With r2SCAN meta-GGA, we obtain for tin antimonide (SnSb) [P6/mmm, hexagonal] (under 6 GPa pressure) a relative volume variation of -8.502 %.